rev-vdW-DF2 predicts that rhombohedral Ge2STe (#160) (biaxially strained by +0.75% in the (0001) plane) has an elastic constant C11 of 93.74 GPa, an elastic constant C12 of 28.32 GPa, an elastic constant C13 of 23.16 GPa, an elastic constant C33 of 40.18 GPa and an elastic constant C44 of 20.90 GPa. rev-vdW-DF2 predicts that TiGe3 (I4/mmm) (remark: doubtful: the cell is unstable against strain in DFT) has an elastic constant C11 of 109.8 GPa, an elastic constant C12 of 125.5 GPa, an elastic constant C13 of 57.20 GPa, an elastic constant C33 of 115.6 GPa and an elastic constant C44 of -17.81 GPa. PET-OMAD-S (machine-learned potential) gives C15 V2Zr an elastic constant C11 of 119.5 GPa, an elastic constant C12 of 126.0 GPa and an elastic constant C44 of 0.51 GPa. PBEsol predicts that cubic AuZn3 (#225) (remark: doubtful: the cell is unstable against strain in DFT) has an elastic constant C11 of 98.85 GPa, an elastic constant C12 of 126.6 GPa and an elastic constant C44 of 51.05 GPa. PBEsol gives rhombohedral CMoTi (#160) (remark: doubtful: the cell is unstable against strain in DFT) an elastic constant C11 of 350.9 GPa, an elastic constant C12 of 112.3 GPa, an elastic constant C13 of 165.3 GPa, an elastic constant C33 of 313.4 GPa and an elastic constant C44 of -40.40 GPa. PET-OMat-S (machine-learned potential) predicts that cubic Al2NbTa (#225) (remark: doubtful: the cell is unstable against strain in DFT) has an elastic constant C11 of -18.61 GPa, an elastic constant C12 of 224.4 GPa and an elastic constant C44 of 40.82 GPa. SevenNet-l3i5 (machine-learned potential) predicts that rhombohedral zinc silicon nitride (#166) has an elastic constant C11 of 533.1 GPa, an elastic constant C12 of 212.6 GPa, an elastic constant C13 of 122.2 GPa, an elastic constant C33 of 428.3 GPa and an elastic constant C44 of -2.05 GPa. PET-OMAD-S (machine-learned potential) gives tetragonal CaCrS4 (#141) an elastic constant C11 of 60.77 GPa, an elastic constant C12 of 11.43 GPa, an elastic constant C13 of 22.95 GPa, an elastic constant C33 of 88.78 GPa and an elastic constant C44 of 6.53 GPa.